DFT results

Q: What does r²SCAN+rVV10 give for an SnS-type monolayer of SnSe (at +2% biaxial strain, uniform polarization reversal at fixed lattice, at the transition state) (remark: not checked against measurements)?
A: The shortest Sn–Se bond length for 5-coordinate Sn is 2.67 Å and the d$_{max}$(Sn–Se) for 5-coordinated Sn is 3.42 Å.